Simulation summary

Q: What does transition-state theory on optB88-vdW//r2SCAN+rVV10 give for the reaction HfCp(NMe2)3 → Hf(C5H5)(NMe2)2* + NMe2* (HfCp(NMe2)3 = (cyclopentadienyl)tris(dimethylamido)hafnium) at a full inhibitor layer of butanal (bound by butanal → C4H7O* + ½ H2; 3.8 per nm²) on bare ruthenium(0001) (1.57 nm² surface unit cell, gas-phase pressure of 10 Pa) (remark: not checked against measurements; an unconfirmed saddle; with estimated vibrations)?
A: The log10 of the first-order rate constant for reaction of the adsorbed species, in s⁻¹, at 250 °C is -13.4.